Calculated properties

With r2SCAN+rVV10, we obtain for ZrCp(NMe2)3 adsorbed on Si0.5Ge0.5(100), with OH on each dimer's Si and H on its Ge, on alternate sides of the row (coverage 0.82 per nm², intact) (remark: one random arrangement of the alloy; at best metastable, as a reacted form is lower in r2SCAN+rVV10) a minimum Zr-O distance between adsorbate Zr and surface O of 2.24 Å, a minimum N-Si distance between adsorbate N and surface Si of 1.90 Å, a largest adsorption-induced change in Zr-N bond length of 0.291 Å, a largest adsorption-induced change in C-N bond length of 0.031 Å and a largest adsorption-induced change in Zr-C bond length of -0.020 Å.